First-principles data

At the r2SCAN meta-GGA level, the (100) facet of MnIn (P4/mmm) shows an electron work function of 3.87 eV. At the r2SCAN meta-GGA level, the (0001) facet of MgAlB4 (P6/mmm) shows an electron work function of 4.04 eV. According to r2SCAN meta-GGA, the (031) facet of Sr2LaO3 (Immm) has an electron work function of 3.12 eV. At the r2SCAN+rVV10 level, the (114) surface of CsK8Br (I4/mmm) shows an electron work function of 2.24 eV. According to r2SCAN meta-GGA, the (120) facet of GdFeCoNi3 (Amm2) has an electron work function of 3.93 eV. At the r2SCAN meta-GGA level, the (01-11) surface of Sc2O2Te (P-3m1) shows an electron work function of 3.86 eV. According to r2SCAN meta-GGA, the (001) surface of Ru4AlGe3 (P4/mmm) has an electron work function of 4.60 eV. According to r2SCAN meta-GGA, the (100) surface of Ta4PtP (P4/mcc) has an electron work function of 4.14 eV.